An O atom (bonded to 1 In and 2 Ga; 2.23 Å from the defect) at interstitial H (charge +1; as a hydroxyl; nearest metals Ga at 2.5 Å, In at 2.9 Å, In at 2.9 Å, Ga at 3.0 Å and Ga at 3.2 Å) in amorphous InGaO_x (In/Ga = 1/2) was studied in r2SCAN (remark: not checked against measurements; a learned potential made the glass; the structure isn't a minimum in HSE06; without the cell's charged background, about 0.2 eV higher per unit of positive charge; with the core hole its sign may differ), where its initial-state ΔBE(O 1s) vs. the O mean in the defect-free film equals -0.09 eV and its initial-state O 1s core-level binding energy shift relative to the same atom in the defect-free structure equals 0.07 eV.